PBEsol with a finer k-mesh on r2SCAN+rVV10 geometries gives a short-circuited Mo(110)/Hf0.5Zr0.5O2(001)/Mo(110) capacitor with a polar Pca2_1 film (8 cation planes thick, ordered alloy, bcc Mo strained to fit the film, abrupt single-domain model, polarization counted from cubic fluorite, with 1/2 N added for each outermost cation at its top interface, at the bottom electrode) (remark: the same calculation in r2SCAN+rVV10 missed its lab check; includes any change in the interface's bonding) an electron barrier change ΔΦ_n upon polarization switching (away from the electrode minus toward it) of 0.13 eV.
r2SCAN-D4//ωB97X-D3(BJ) gives the gas-phase dissociative ionization e⁻ + IrMe(CO)3 → Ir(CO)3⁺ + CH3 + 2 e⁻ (remark: not checked against measurements) a thermochemical onset at 0 K of 10.52 eV.
LAK + Boltzmann transport with a constant mean free path gives Sc1 Sn2 [I4_1/amd] (r2SCAN-optimized geometry) (remark: the same calculation in r2SCAN missed its lab check; so anisotropic that a polycrystal's value can lie far from the mean) a Hall carrier concentration n_H at 295 K (from the magnitude of the mean R_H) of 4.89 ×10²² cm⁻³ and a μ_H/λ at 295 K (mean free path λ in nm) of 0.745 cm²/Vs.
r2SCAN predicts that wz-AlN:Ca,Hf with 16.7% Ca and 16.7% Hf as percentages of all cation sites (zero external stress, random alloy modelled by one Al32Ca8Hf8N48 SQS) has a √(C_33^D/ρ) of 7.26 km s⁻¹.
ωB97M(2)//PBE0-D3(BJ) predicts that the gas-phase reaction [ZnCl2]2 → 2 ZnCl2 (remark: not checked against measurements) has a dissociation enthalpy (T = 298 K) of 85.1 kJ mol⁻¹.
HISS gives N_O in a-InGaZnO4 (cooling rate 270 K/ps) (threefold O site in the pristine host, with Ga at 1.82 Å and In at 2.13 and 2.18 Å) (remark: a learned potential made the glass; not checked against measurements, and a related check on crystals missed; a single hole may be bound too weakly; one site in one model) a (+1/0) level's depth below the conduction band minimum of 1.50 eV, a (0/-1) level's depth below the conduction band minimum of 0.63 eV, a (+1/0) level relative to the valence band maximum of 1.68 eV and a (0/-1) level relative to the valence band maximum of 2.55 eV.
r2SCAN gives a Zn atom (bonded to 4 O; to 5 O without the defect; 2.29 Å from the defect) at an O vacancy holding one H (charge -1; as H on metal; the missing O was bonded to 1 In, 1 Ga and 2 Zn; nearest metals In at 1.8 Å, Zn at 2.0 Å, Zn at 2.3 Å, Ga at 2.7 Å and Ga at 3.5 Å) in non-crystalline In–Ga–Zn oxide with [In]:[Ga]:[Zn] = 2:1:1 (remark: not checked against measurements; a learned potential made the glass; it may ionize in a larger cell; metals trap two of the electrons, and in HSE06 such forms are almost never as stable as charge +1; without the cell's charged background, about 0.2 eV higher per unit of positive charge; with the core hole its sign may differ) an initial-state Zn 1s core-level shift (CLS) from the mean Zn binding energy in the defect-free film of 0.26 eV and a change in the atom's initial-state Zn 1s binding energy on introducing the defect of 0.55 eV.
RPBE//rev-vdW-DF2 predicts that the reaction tmm* → CH2C(CH)CH2* + H* on Al-terminated RuAl(100) (tmm: trimethylenemethane) has an activation barrier relative to the adsorbed reactant of 1.68 eV.